DFT results

According to DFT (PBEsol), Cd2Cu2Ba2O5 [C2/m, No. 12] has a volume of 14.9 Å³ per atom.
At the r2SCAN+rVV10 level, FeN3O3Br [P6_3mc, No. 186] (pressure: 3 GPa) (remark: doubtful) shows a hole mass (harmonic mean over directions) of 2.258 m_e.
At the PET-MAD-S 1.6 (machine-learned potential) level, AgCu4Mg3Zn [Fmm2] shows a lowest optical phonon at the zone centre (negative if imaginary) of 67.08 cm⁻¹.
According to HSE12, Pb2SrTe3 [P-3m1, No. 164] (using the SrSn2Te3 cell parameters) has a calculated smallest direct gap of 1.825 eV, a hole mass (harmonic mean over directions) of 0.227 m_e, a shear modulus (Hill average) of 26.10 GPa, a Young's modulus (Hill average) of 66.26 GPa, an elastic constant C11 of 80.58 GPa and an elastic constant C12 of 23.64 GPa.
At the hybrid DFT (HSE06) level, SiSn [P3m1] shows an electron effective mass of 0.14 electron masses.
At the vdW-DF3-opt1 level, Re2W2S7Te [Pm, No. 6] shows a density of states within about 0.4 eV of the Fermi level of 0.463 states/eV per atom.
According to DFT (PBEsol), AlInSb2 [R3m, No. 160] (biaxially strained by -2% in the (0001) plane) (remark: doubtful) has an electron effective mass of 0.04 electron masses.
According to DFT (r2SCAN), orthorhombic WO3 [Pbcn, No. 60] (pressure: 4 GPa) (remark: doubtful: the result may have an error that comes from the set-up or the analysis) has an electron effective mass of 0.45 electron masses. Experiment gives WO3 (P21/c) at ambient pressure an electron mass of 0.9 m_e (298 K, approximate value).